crystal	space group	theory	modulus of rigidity (G) [GPa]	Young's modulus of elasticity [GPa]
Ba2Sr2AsPH2	P21/m	r2SCAN+rVV10	18	46
Bi<sub>2</sub>HfO<sub>4</sub>S	P4/mmm	r2SCAN+rVV10	50	134
In<sub>2</sub>MgO<sub>4</sub>	P4<sub>1</sub>22	DFT-r2SCAN	58	155
Be2PdSe2S	P-4m2	DFT-r2SCAN	32	87
O<sub>4</sub>SiZn<sub>2</sub>	Pc	DFT-r2SCAN	35	92
ordered Zr<sub>0.75</sub>Ti<sub>0.25</sub>O<sub>2</sub>	P1	DFT-r2SCAN	80	211
MgPb<sub>3</sub>S<sub>4</sub>	I-43m	DFT-r2SCAN	32	81
Na<sub>2</sub>NiO<sub>4</sub>Pb	P2/c	r2SCAN+U	61	154
ordered Cs<sub>0.5</sub>K<sub>0.5</sub>InSb<sub>4</sub>	C2	r2SCAN+rVV10	11	26
ScTiTaWC4	R3m	DFT-PBEsol	208	502
CuZnS2	R3m	DFT-r2SCAN	30	81
FeCo3Ni2	Cmmm	DFT-r2SCAN	86	226
Zr3BeB5	R32	DFT-r2SCAN	218	492
MgZn5As4	I41cd	r2SCAN+rVV10	31	79
B<sub>6</sub>LiSi<sub>7</sub>	Cmce	DFT-r2SCAN	84	201
BaH<sub>12</sub>IrReY<sub>2</sub>	R3m	DFT-r2SCAN	20	55
CuO<sub>2</sub>Rb<sub>3</sub>	P4<sub>1</sub>2<sub>1</sub>2	r2SCAN+U	11	28
Ba<sub>2</sub>GeHg	Fm-3m	DFT-r2SCAN	20	50
BiHfMoS<sub>6</sub>Ta	P6<sub>3</sub>/m	DFT-PBEsol	49	123
Mg<sub>6</sub>NbO<sub>8</sub>	Cmmm	DFT-r2SCAN	89	226
BaAg6Al4Ge2O12	C2/m	DFT-r2SCAN	59	154
rock-salt YTe	Fm-3m	DFT-PBEsol	25	67
Sc3CuO	Pm-3m	DFT-PBEsol	69	171
Al2CrMoO6	P-3m1	r2SCAN+U	105	273